With DFT-HSE06, we obtain for Lu (P63/mmc) (+1.5% uniaxial strain along [11-20]) a lowest zone-center optical phonon frequency (negative if imaginary) of 65.09 cm^-1.

With SevenNet-0 (machine-learned potential), we obtain for La2Pd6In (P-3m1) a B$_{0}$ of 92 GPa.